Simulation summary

| compound | symmetry | method | result |
|---|---|---|---|
| La₆InBi₂Te₃ | C2/m | r²SCAN+rVV10 | 5p orbital population per In atom (occupied states) 2.3; In 5p-band center vs. E_F (occupied states) -0.71 eV; 6s orbital population per Bi atom (occupied states) 1.6; Bi 6s-band center vs. E_F (occupied states) -10.76 eV; 6p orbital population per Bi atom (occupied states) 3.7; Bi 6p-band center vs. E_F (occupied states) -2.21 eV |
| C₃H₁₄F₂N₂O₁₃S₂U₂ | P2₁ | r²SCAN+rVV10 | 2p orbital population per N atom (occupied states) 4.0; nitrogen 2p band centre (filled states only, valence band top at zero) -6.41 eV; 1s orbital population per H atom (occupied states) 0.6; hydrogen 1s band centre (filled states only, valence band top at zero) -5.21 eV; 6d orbital population per U atom (occupied states) 1.6; uranium 6d band centre (filled states only, valence band top at zero) -3.42 eV |
| YVIr2Sb2 | Pmn21 | r2SCAN meta-GGA | 5s orbital population per Sb atom (occupied states) 1.5; antimony 5s band centre (filled states only, valence band top at zero) -10.09 eV; 5p orbital population per Sb atom (occupied states) 3.5; antimony 5p band centre (filled states only, valence band top at zero) -3.58 eV |
| ThCr2Si2-type BaNi₂As₂ | - | r2SCAN meta-GGA | 4p orbital population per As atom (occupied states) 4.1; As 4p-band center vs. E_F (occupied states) -3.71 eV |
| NiPd₃ | I4/mmm | r2SCAN meta-GGA | 3d orbital population per Ni atom (occupied states) 8.7; Ni 3d-band center vs. E_F (occupied states) -2.04 eV; 4d orbital population per Pd atom (occupied states) 9.3; Pd 4d-band center vs. E_F (occupied states) -2.87 eV |
| Nb9Pt4Ga | I4/mcm | r2SCAN meta-GGA | 4p orbital population per Ga atom (occupied states) 2.4; Ga 4p-band center vs. E_F (occupied states) -2.92 eV |
| YbCu2 | P63/mmc | r2SCAN meta-GGA | 5d orbital population per Yb atom (occupied states) 2.2; Yb 5d-band center vs. E_F (occupied states) -2.74 eV; 4f orbital population per Yb atom (occupied states) 13.7; Yb 4f-band center vs. E_F (occupied states) -0.41 eV; 3d orbital population per Cu atom (occupied states) 9.7; Cu 3d-band center vs. E_F (occupied states) -3.15 eV |
| CsAgGa₂Br₈ | P-3 | r²SCAN+rVV10 | 5p orbital population per Cs atom (occupied states) 6.0; cesium 5p band centre (filled states only, valence band top at zero) -7.02 eV; 4d orbital population per Ag atom (occupied states) 9.9; silver 4d band centre (filled states only, valence band top at zero) -1.87 eV; 4s orbital population per Ga atom (occupied states) 1.0; gallium 4s band centre (filled states only, valence band top at zero) -7.55 eV |
| C₂H₉CoNO₇P₂ | P-1 | r²SCAN+U+rVV10 | 2p orbital population per C atom (occupied states) 3.1; carbon 2p band centre (filled states only, valence band top at zero) -4.89 eV; 3p orbital population per P atom (occupied states) 1.3; phosphorus 3p band centre (filled states only, valence band top at zero) -5.73 eV; 2p orbital population per O atom (occupied states) 5.0; oxygen 2p band centre (filled states only, valence band top at zero) -3.68 eV |
| W₂RuB₂ | Immm | r2SCAN meta-GGA | 5d orbital population per W atom (occupied states) 4.8; W 5d-band center vs. E_F (occupied states) -3.70 eV; 4d orbital population per Ru atom (occupied states) 7.2; Ru 4d-band center vs. E_F (occupied states) -3.81 eV; 2p orbital population per B atom (occupied states) 2.5; B 2p-band center vs. E_F (occupied states) -5.40 eV |
| NiMn3O8 | R-3m | r²SCAN+U | 3d orbital population per Ni atom (occupied states) 8.0; nickel 3d band centre (filled states only, valence band top at zero) -3.57 eV; 3d orbital population per Mn atom (occupied states) 4.8; manganese 3d band centre (filled states only, valence band top at zero) -3.59 eV; 2p orbital population per O atom (occupied states) 4.8; oxygen 2p band centre (filled states only, valence band top at zero) -2.65 eV |
| AuAsO3 | C2/m | r2SCAN meta-GGA | 5d orbital population per Au atom (occupied states) 9.5; Au 5d-band center vs. E_F (occupied states) -3.45 eV; 4s orbital population per As atom (occupied states) 0.7; As 4s-band center vs. E_F (occupied states) -12.32 eV; 4p orbital population per As atom (occupied states) 1.2; As 4p-band center vs. E_F (occupied states) -8.13 eV |